Within GLLB-SC, Si2GeO6 [C222] (+2.4% biaxial strain in the (100) plane) is found to have an electron effective mass m* of 0.60 m_0.

Within optB88-vdW, tetragonal Ga$_2$Al$_2$PAs$_3$ [P$\bar{4}$m2, #115] (+0.5% biaxial strain in the (001) plane) is found to have an electron effective mass m* of 0.10 m_0.

InGaPAs [Pmn21] was studied in GGA-PBE (remark: doubtful: the gap is so narrow that the bands may be inverted), where its electron effective mass m* equals 0.02 m_0.

trigonal PbCdSe$_2$ [P3m1, #156] was studied in GGA-PBEsol, where its electron effective mass m* equals 0.34 m_0.

Within r²SCAN+rVV10, tetragonal HfZrGe$_2$O$_8$ [I$\bar{4}$m2, #119] is found to have an electron effective mass m* of 0.52 m_0.

Within r²SCAN, hexagonal SiO$_2$ [P6$_3$22, #182] (+1.5% biaxial strain in the (11-20) plane, other dimensions held) is found to have an electron effective mass m* of 0.57 m_0. Experimentally, SiO2 (amorphous) has an electron mass of 0.5 m_e (film, tunnelling effective mass, thermally grown thin oxide, Fowler-Nordheim tunnelling).

Within r²SCAN, Pb3WO5BrCl [Cmcm] is found to have an electron effective mass m* of 1.87 m_0.

Within r²SCAN, monoclinic In$_2$Al$_5$AsSb$_4$P$_2$ [Cm, #8] is found to have an electron effective mass m* of 0.40 m_0.

rhombohedral Bi$_2$FeAlO$_6$ [R3, #146] (+3% uniaxial strain along [0001], other dimensions held) was studied in PW91 (remark: doubtful), where its electron effective mass m* equals 8.67 m_0.

Within GGA-PBEsol, rhombohedral Li$_2$TaNbO$_6$ [R$\bar{3}$, #148] (+0.8% biaxial strain in the (0001) plane) is found to have an electron effective mass m* of 0.61 m_0.

Within rev-vdW-DF2, orthorhombic SeBr [Aea2, #41] (at 4 GPa) is found to have an electron effective mass m* of 0.29 m_0.

orthorhombic TiSi$_2$O$_6$ [C222, #21] was studied in r²SCAN (remark: doubtful), where its electron effective mass m* equals 3.53 m_0.

otavite (CdCO$_3$) [R$\bar{3}$c, #167] (-1.5% biaxial strain in the (10-10) plane) was studied in GGA-PBE, where its electron effective mass m* equals 0.57 m_0.

Within GGA-PBEsol, PbTiO4 [Cmmm] is found to have an electron effective mass m* of 0.29 m_0.

monoclinic ZnCdSSe [Pm, #6] (+2% uniaxial strain along [010], other dimensions held) was studied in GGA-PBEsol, where its electron effective mass m* equals 0.09 m_0.

Within LDA, SnSi4C5 [R3m] (-1.5% biaxial strain in the (0001) plane) is found to have an electron effective mass m* of 0.35 m_0.

Within LDA, trigonal LaYSc$_2$O$_6$ [P$\bar{3}$m1, #164] is found to have an electron effective mass m* of 0.92 m_0.

perovskite YScO$_3$ (+1.5% biaxial strain in the (001) plane) was studied in GGA-PBE (remark: doubtful), where its electron effective mass m* equals 1.86 m_0.

rhombohedral Al$_2$PAs [R3m, #160] (-1.5% uniaxial strain along [0001]) was studied in PBE+D3(BJ), where its electron effective mass m* equals 0.33 m_0.

Within GGA-PBEsol, ZnAl2GeN4 [Pm] (on the lattice of ZnAl2SnN4) is found to have an electron effective mass m* of 0.19 m_0.

Within GGA-PBEsol, Cs4TiSnCl12 [P4/mmm] (at 2 GPa) is found to have an electron effective mass m* of 2.45 m_0.

monoclinic SnSi$_7$C$_8$ [Pm, #6] was studied in GGA-PBE, where its electron effective mass m* equals 0.35 m_0.

Within GGA-PBE, Pb2ZrSnO6 [P4mm] is found to have an electron effective mass m* of 0.35 m_0.

Within r²SCAN+D3(BJ), ScHO2 [Cmc21] (at 6 GPa) (remark: doubtful) is found to have an electron effective mass m* of 1.65 m_0.